Calculated properties

With r²SCAN + T-matrix, we obtain for a Cd substitutional on Si (Cd$_{Si}$) in 4H-silicon carbide in P6$_{3}$mc (4H polytype, -2 charge state at the silicon h site) (remark: not checked against measurements; the defect's scattering is probably a little low; a charged defect's resonance can depend on the cell's size) a lowest resonant phonon-scattering frequency (sharp or broad, from the scattering phase shifts) of 4.1 THz. Calculations on Ir on In's site in ZnInGaO4 in R3m (ordered model, neutral) with PBEsol (partly with r²SCAN force constants) + T-matrix (remark: not checked against measurements; the real, disordered material conducts heat much less well) yield a lowest resonant phonon-scattering frequency (sharp or broad, from the scattering phase shifts) of 3.6 THz.